Simulation summary

r²SCAN+rVV10 gives Ir/Nb(100) (single adatom) an adatom–Nb bond length (shortest) at the lowest-barrier diffusion transition state of 2.39 Å, an adatom height at the transition state of the easiest hop, relative to the clean surface's outermost atom of 1.99 Å, a net Bader charge at the saddle point of the lowest-energy hopping path of -1.07 e and an unsigned Hirshfeld spin moment of the adatom in the transition state for the easiest hop of 0.00 μ_B.